Calculated properties

Task: estimate the PBEsol result for Co migration by the vacancy mechanism in Rh [Fm-3m] (path: the lowest for long-range travel, on Rh's site, paired with a vacancy of Rh) (remark: this method missed its lab check).
Answer: E$_m$(ΔV/V$_0$ = -1.5%, hydrostatic strain) 1.739 eV, E$_m$(ΔV/V$_0$ = +1.5%, hydrostatic strain) 1.621 eV, E$_m$ at -2% biaxial (111) in-plane strain, most favourable orientation 1.762 eV, E$_m$ at +2% biaxial (111) in-plane strain, most favourable orientation 1.521 eV, activation energy for migration in the most favorable orientation, uniaxially stressed along [100] to -1% strain 1.653 eV and activation energy for migration in the most favorable orientation, uniaxially stressed along [100] to +1% strain 1.574 eV